Computed values

We ran CCSD(T)//ωB97X-D3(BJ) on the gas-phase ion-pair formation e⁻ + AcOMe → CH3OCO⁺ + CH3⁻ + e⁻ (parent molecule: methyl acetate) (remark: not checked against measurements) and found that its 0 K thermochemical threshold energy is 11.32 eV.

When gaseous InMe2(OH)⁻ (doublet, anion of: hydroxodimethylindium) is calculated with ωB97X-D3(BJ), the ZPE correction is 2.214 eV.

When Sr substituting for Hf at the 180° domain wall on (100) in ferroelectric orthorhombic (Pca2_1) Hf0.5Zr0.5O2 (with the tetragonal pattern reversed and the polar layers in register, cations ordered in planes that alternate along c, charge -2, defect at (0, 0, 0) of the non-polar parent's cell, one defect per 51 Å² of wall, wall moving with oxygen crossing the cation plane) is calculated with LDA on r²SCAN+rVV10 geometries (remark: not checked against measurements), the domain-wall motion barrier without the defect, for the same wall area is 0.138 eV.

When Sc-doped wurtzite GaN with Sc on 25% of cation sites, filling adjacent (0001) planes one after another (no external stress, supercell composition Ga36Sc12N48) is calculated with DFT-PBEsol (remark: not checked against measurements), the longitudinal wave velocity along the c axis at constant electric displacement is 7.63 km s⁻¹.

We ran DFT-PBEsol on Pca2₁ ZrO2 with 3.12% Ba on cation sites, compensated by vacancies on 1.56% of O sites (polar-phase (111) in-plane lattice, ε∥ = -1%, this phase in its lowest-energy epitaxial orientation, single quasirandom Zr31BaO63 supercell) (remark: not checked against measurements) and found that its calculated bandgap energy (counting any defect levels) is 3.69 eV.

We ran DFT-r2SCAN on the Ga(Sn)–V(O) complex in rutile tin dioxide (charge +1, atom: O with 1 Ga at 1.98 Å and 2 Sn at 2.06 to 2.07 Å, 2.0 Å from the defect) and found that its ground-state partial charge on oxygen from Bader analysis is -1.28 e and its change in O Bader charge relative to the perfect crystal is 0.01 e.

When a free pair of neutral sodium and gold atoms (lowest electronic state found, head-on collision, vs. center-of-mass energy) is calculated with scalar-relativistic r²SCAN (remark: not checked against measurements), the turning-point distance for a collision energy of 1 eV is 1.824 angstrom, the turning-point distance for a collision energy of 3 eV is 1.719 angstrom, the turning-point distance for a collision energy of 10 eV is 1.520 angstrom, the turning-point distance for a collision energy of 30 eV is 1.285 angstrom, the turning-point distance for a collision energy of 100 eV is 1.013 angstrom and the turning-point distance for a collision energy of 300 eV is 0.771 angstrom.

We ran r²SCAN+rVV10 on one V adatom on unsupported monolayer 1H-MoS2 with both S sites of one vertical column occupied by O (remark: this method missed its lab check; a lower state that displaces an atom of the sheet isn't counted) and found that its binding energy at the most stable site, relative to the free atom (positive = bound) is 2.67 eV, its adsorption energy at the most stable site relative to bulk V, negative if more stable than the bulk is 2.24 eV and its energy at the global minimum site vs. adatom on the pristine sheet is -0.23 eV.

We ran DFT-HSE06 on a Si dangling bond (backed by two Si and one O) with added Br near the interface of HfO2/SiO2 on Si(001) (0.6 Å beneath the top (001) surface of Si in contact with SiO2, interface 1) (remark: one site in one model; the site was built around H, so may be tight; a lower structure may be missing; not checked against measurements) and found that its E(products) − E(reactants) for passivation by atom exchange with molecular Br2, with εF at silicon midgap is -1.85 eV and its ΔE_pass (from HBr, 1/2 H2 released, EF at Si midgap, negative if exothermic) is -1.30 eV.

We ran ωB97M-V//ωB97X-D3(BJ) on gaseous P(CF3)⁺ (rearranged, cation of: (trifluoromethyl)phosphorus) and found that its ground-state spin multiplicity (2S + 1) is 2.

When an O atom (bonded to 2 Ga at 1.77 to 1.79 Å with an angle of 118°; 0.8 Å into the β-Ga2O3 from the interface) in a stack of amorphous SiO2 film on a β-Ga2O3(010) substrate is calculated with DFT-HSE06 (remark: one small model of the interface), the q_O (IAO, ground state) is -0.83 e.

When polar orthorhombic (Pca21) Hf0.5Zr0.5O2 with Al on 6.25% of the cation sites and compensating vacancies on 1.56% of the O sites ((111) film at 0% biaxial strain, one quasi-random Hf15Zr15Al2O63 cell, uniform polarization reversal with oxygen crossing the cation planes, through Pbcm) is calculated with DFT (LDA) (remark: not checked against measurements), the polarization switching barrier is 139.6 meV per formula unit, the relative energy of the reversed state (initial state = 0, dopants not redistributed) is 11.6 meV per formula unit and the spontaneous polarisation along c, taken as half the switched charge is 71.1 μC cm⁻².

We ran scalar-relativistic MP2 on a free pair of neutral phosphorus and iodine atoms (lowest electronic state found, head-on collision, vs. center-of-mass energy) (remark: not checked against measurements) and found that its turning-point distance for a collision energy of 1000 eV is 0.574 angstrom.

When rock salt ZnO with Mg on 50% of the cation sites (stress-free, one quasi-random Zn24Mg24O48 cell) is calculated with DFT (LDA) (remark: the same calculation in HSE06 missed its lab check), the calculated bandgap energy (counting any defect levels) is 2.24 eV.

When the etch step (*Si)3SiF + H2O(g) → (*Si)2SiF(OH) + *SiH (H2O breaking the Si-Si back bond) on mono-H-terminated Si(111), one H per top-layer Si (surface unit cell of 1.15 nm²) is calculated with RPBE//r²SCAN+rVV10 (remark: not checked against measurements), the pre-reaction adsorption energy, negative for a bound state is -0.01 eV and the reaction energy from the separated reactants to the product is 0.40 eV.

We ran DD-RSH-CAM on the point defect Se(O) in quartz (silica) (P3_221, no. 154) (remark: the carriers may be the host's own; the host's gap may be too wide) and found that its (2-/0) charge transition level above the VBM is 10.04 eV and its (2-/0) charge transition level below the CBM is 0.88 eV.

When the aqueous cleavage of the Si-O bond of Si(OH)2-O in the ring Si(OH)2O(SiH2O)4 (a cluster model of SiO2) by HF with H3O⁺ (3 extra explicit H2O, [preassociated etchant] = 1 M, associative mechanism) is calculated with r²SCAN-D4/SMD//B3LYP-D4 (remark: this method missed its lab check), the relative Gibbs energy of intermediate 3 (adduct, 25 °C, separated reactants = 0) is 37.7 kJ/mol, the Gibbs free energy of the fourth transition state (Si-O bond cleavage) relative to the separated reactants at 25 °C is 49.9 kJ/mol and the Gibbs free energy change from the separated reactants to the product complex at 25 °C is 9.3 kJ/mol.

We ran DD-RSH-CAM on P on Zr's site in ZrO2 (P42/nmc) and found that its r_min(P–O), charge state q = +1 is 1.55 angstrom, its phosphorus displacement from the lattice site in the +1 charge state is 0.00 angstrom, its r_min(P–O), charge state q = -1 is 1.60 angstrom and its phosphorus displacement from the lattice site in the -1 charge state is 0.74 angstrom.

When a surface Ru atom (bonded to 9 Ru, and to Si of the adsorbate; level with the adsorbate-free surface's top heavy atom) beside reacted SiMe3Cl (split into C3H9Si (on Ru) and Cl (on Ru)) on bare Ru(0001) (coverage 0.99 per nm²) is calculated with r²SCAN+rVV10 (remark: other products may be lower), the length of the shortest ruthenium–ruthenium bond is 2.59 angstrom, the length of the longest ruthenium–ruthenium bond is 2.75 angstrom and the Ru–Si(ads) bond length is 2.46 angstrom.

We ran LAK on hexagonal BaAg5 (P6/mmm, no. 191) (r2SCAN-relaxed structure) and found that its ρ₀λ product along a (constant mean free path approximation) is 22.7 ×10⁻¹⁶ Ω m², its ρ₀λ product along c (constant mean free path approximation) is 8.98 ×10⁻¹⁶ Ω m² and its ρ0λ from the directionally averaged conductivity in the constant-mean-free-path approximation is 15.0 ×10⁻¹⁶ Ω m².

We ran r²SCAN + defect scattering theory on Ru on Cu's site in Cu (Fm-3m) and found that its residual resistivity increase per at.% of defects, dilute limit is 9.14 μΩ cm per at.%.

When C at the coincidence boundary between Cu (111) and Ru (0001) (0.72 nm² of interface per solute atom, supercell with 13:12 surface cells, rotation angle 16.1°, in-plane strains in Ru of -2.7% and -2.7%) is calculated with DFT-r2SCAN (remark: not checked against measurements; an idealized interface, with no sites tried inside the Ru; the conductor would break within itself first), the energy to move a solute from an interstitial site in bulk Cu to the Cu fracture surface (negative if bound) is -0.30 eV.

When Sn substituting for Ga, with H added, near the a-Al2O3/a-InGaZnO4 interface (z = 6.9 Å into amorphous InGaZnO4, with z = 0 at interface 1) is calculated with DFT-HSE06 (remark: one site in one model; includes a wider rearrangement of the stack; not checked against measurements), the energy gain on capture of a free H atom (positive if bound), Fermi level at the a-InGaZnO4 valence band maximum is 5.83 eV, the binding energy with respect to atomic H (positive = exothermic binding) at EF = EV + Eg/2 of amorphous InGaZnO4 is 4.52 eV and the binding energy of H relative to a free H atom (positive if bound), Fermi level at the CBM of amorphous InGaZnO4 is 3.21 eV.

When the aqueous conversion of [MoCl2(OH)4]²⁻ (octahedral, triplet) to [MoOCl2(OH)2]²⁻ (trigonal bipyramidal, triplet) (equation balanced using liquid H2O) is calculated with ωB97M-V/SMD//B3LYP-D4 with no outer waters (remark: not checked against measurements), the ΔG° at 25 °C is 14.5 kJ/mol.